{"compound": "freestanding ZrO₂ membrane with (010) faces and 6 cation layers, derived from the polar oIII polymorph (Pca2_1)", "system": "polar axis along c, 2 HF adsorbed on each surface per 27 Å² cell", "method": "r²SCAN+rVV10", "remark": "not checked against measurements; sensitive to the arrangement of H", "average bond length of 2-fold coordinated F at the surface with the lower vacuum level [angstrom]": 2.23, "⟨q_Bader⟩ of F bound to 2 cations at the lower-E_vac surface [e]": -0.78, "average bond length of 4-fold coordinated O at the surface with the lower vacuum level [angstrom]": 2.21, "⟨q_Bader⟩ of O bound to 4 cations at the lower-E_vac surface [e]": -1.33, "mean length of the bonds from μ_2-OH to cations on the lower-vacuum-level face [angstrom]": 2.18, "average Bader charge of OH bonded to 2 cations on the surface with the lower vacuum level [e]": -0.64}